Calculated properties

bimolecular gas-phase insertion step SiF2 + SnCl2 → Sn(SiClF2)Cl by PW6B95-D3(BJ)//ωB97X-D3(BJ) => reaction enthalpy at 298 K -92.0 kJ/mol
gas-phase ligand exchange Ni(EtCp)2 + AlCl3 → Ni(EtCp)Cl + Al(EtCp)Cl2 by r2SCAN-D4//ωB97X-D3(BJ) (remark: not checked against measurements) => reaction enthalpy at 298 K 57.9 kJ/mol
bimolecular gas-phase insertion step SiF2 + SiH2I2 → SiHF2SiHI2 by CCSD(T)//ωB97X-D3(BJ) => reaction enthalpy at 298 K -125.7 kJ/mol
gas-phase ligand-exchange reaction WH(CH3)5 + AlH3 → WH2(CH3)4 + AlH2(CH3) by PW6B95-D3(BJ)//ωB97X-D3(BJ) (remark: not checked against measurements) => reaction enthalpy at 298 K -51.7 kJ/mol
the gas-phase ligand exchange Ti(N(CH3)2)2Cl2 + SiH2Cl2 → Ti(N(CH3)2)Cl3 + SiH2ClN(CH3)2 by r2SCAN-D4//ωB97X-D3(BJ) (remark: not checked against measurements) => reaction enthalpy at 298 K -28.4 kJ/mol
the gas-phase oxidative addition IrH(CO)3 + CH4 → IrH2(CH3)(CO)3 by PBE0-D3(BJ)//ωB97X-D3(BJ) (remark: the same calculation in ωB97M-V missed its lab check on transition metals' reaction enthalpies) => reaction enthalpy at 298 K 4.5 kJ/mol
gas-phase reaction MoOCl4 + SiF(OH)(OSiH3)2 → Mo(OSiF(OSiH3)2)(OH)Cl4, second reactant: a molecular model of a silanol beside a fluoride; surface modeled: silica by ωB97M-V//ωB97X-D3(BJ) (remark: not checked against measurements) => reaction enthalpy at 298 K 34.4 kJ/mol, Gibbs energy of reaction at 100 °C and 1 bar 113.2 kJ/mol, Gibbs energy of reaction at 200 °C and 1 bar 134.1 kJ/mol, Gibbs energy of reaction at 300 °C and 1 bar 154.8 kJ/mol, Gibbs energy of reaction at 400 °C and 1 bar 175.3 kJ/mol
reaction of SiF4 with HN(CH3)2 to form SiF3N(CH3)2 and HF in the gas phase by PW6B95-D3(BJ)//ωB97X-D3(BJ) => reaction enthalpy at 298 K 63.8 kJ/mol
gas-phase oxidative addition of SiHCl3 to RhCl(CO) to form RhH(SiCl3)Cl(CO) by CCSD(T)//ωB97X-D3(BJ) (remark: the same calculation in ωB97M-V missed its lab check on transition metals' reaction enthalpies) => reaction enthalpy at 298 K -195.4 kJ/mol
the gas-phase reaction MoCp2 + Si(OOH)(OSiH3)3 → MoH(OOSi(OSiH3)3)Cp2, second reactant: a molecular model of a hydroperoxide; surface modeled: silica by PW6B95-D3(BJ)//ωB97X-D3(BJ) (remark: not checked against measurements) => reaction enthalpy at 298 K -160.9 kJ/mol
gas-phase ligand-exchange reaction Mo(CH3)Cl4 + Al(CH3)3 → Mo(CH3)2Cl3 + Al(CH3)2Cl by PBE0-D3(BJ)//ωB97X-D3(BJ) (remark: not checked against measurements) => reaction enthalpy at 298 K -85.0 kJ/mol
protolysis reaction IrCl(CO)3(g) + CH3CH(CH3)OH(g) → Ir(CH3CH(CH3)O)(CO)3(g) + HCl(g) by PW6B95-D3(BJ)//ωB97X-D3(BJ) (remark: the same calculation in ωB97M-V missed its lab check on transition metals' reaction enthalpies) => reaction enthalpy at 298 K 87.6 kJ/mol
reaction of SiH(CH3)2(OH) with H2O to form SiH(CH3)(OH)2 and CH4 in the gas phase by ωB97M-V//ωB97X-D3(BJ) => reaction enthalpy at 298 K -113.0 kJ/mol, Gibbs energy of reaction at 100 °C and 1 bar -107.6 kJ/mol, Gibbs energy of reaction at 200 °C and 1 bar -106.0 kJ/mol, Gibbs energy of reaction at 300 °C and 1 bar -104.3 kJ/mol, Gibbs energy of reaction at 400 °C and 1 bar -102.6 kJ/mol
the gas-phase reaction Mo(MeCp)(CO)2(NO) + Si(NH2)4 → Mo(NHSi(NH2)3)(CO)2(NO) + MeCpH, second reactant: a molecular model of an amino group; surface modeled: silicon nitride; MeCpH: 1-methylcyclopentadiene by PBE0-D3(BJ)//ωB97X-D3(BJ) (remark: not checked against measurements; the new group bends back onto the metal, which a surface may not allow) => reaction enthalpy at 298 K 97.7 kJ/mol
gas-phase reaction CH2CNCCH → CHCNC + CH2 by r2SCAN-D4//PBE0-D3(BJ) (remark: not checked against measurements) => reaction enthalpy at 298 K 400.2 kJ/mol
the gas-phase ligand exchange RuH(O)F3 + SiH4 → RuH2(O)F2 + SiH3F by r2SCAN-D4//ωB97X-D3(BJ) (remark: not checked against measurements; a species has a lower, rearranged form) => reaction enthalpy at 298 K -137.2 kJ/mol
gas-phase ligand-exchange reaction Si(CH3)4 + GeH4 → SiH(CH3)3 + GeH3CH3 by PW6B95-D3(BJ)//ωB97X-D3(BJ) (remark: not checked against measurements) => reaction enthalpy at 298 K 17.4 kJ/mol
the gas-phase oxygen transfer Pt(acac)2 + N2O → PtO(acac)2 + N2, acac: acetylacetonate by PW6B95-D3(BJ)//ωB97X-D3(BJ) (remark: the same calculation in ωB97M-V missed its lab check on transition metals' reaction enthalpies) => reaction enthalpy at 298 K 91.3 kJ/mol
the gas-phase ligand exchange SiH2ClCH3 + Al(CH3)3 → SiH2(CH3)2 + Al(CH3)2Cl by PBE0-D3(BJ)//ωB97X-D3(BJ) (remark: not checked against measurements) => reaction enthalpy at 298 K -74.0 kJ/mol
reaction of AlCl2F with HCl to form AlCl3 and HF in the gas phase by PW6B95-D3(BJ)//ωB97X-D3(BJ) => reaction enthalpy at 298 K 24.0 kJ/mol
reaction of SiCl2(CH3)2 with HCl to form SiCl3CH3 and CH4 in the gas phase by CCSD(T)//ωB97X-D3(BJ) => reaction enthalpy at 298 K -83.8 kJ/mol
the gas-phase addition Mo((CH3)3CN)2Cl2 + HI → Mo((CH3)3CNH)((CH3)3CN)Cl2I by ωB97M-V//ωB97X-D3(BJ) (remark: not checked against measurements) => reaction enthalpy at 298 K -77.5 kJ/mol, Gibbs energy of reaction at 100 °C and 1 bar -19.2 kJ/mol, Gibbs energy of reaction at 200 °C and 1 bar -3.4 kJ/mol, Gibbs energy of reaction at 300 °C and 1 bar 12.3 kJ/mol, Gibbs energy of reaction at 400 °C and 1 bar 27.9 kJ/mol
the gas-phase protolysis SnCl3F + HF → SnCl2F2 + HCl by PW6B95-D3(BJ)//ωB97X-D3(BJ) => reaction enthalpy at 298 K 33.3 kJ/mol
gas-phase reaction of Rh(hfac)(CO) with CH3OH to give RhH(CH3O)(hfac)(CO), hfac: hexafluoroacetylacetonate by PW6B95-D3(BJ)//ωB97X-D3(BJ) (remark: the same calculation in ωB97M-V missed its lab check on transition metals' reaction enthalpies) => reaction enthalpy at 298 K -20.7 kJ/mol